Crystal, Space group, Case, Functional, Remark, Surface energy per unit area [J m-2]
HfCuGe2, P4/nmm, "(100) surface, 7.5 Å film", HISS+SOC, doubtful: it includes the strain energy of another functional's geometry, 1.93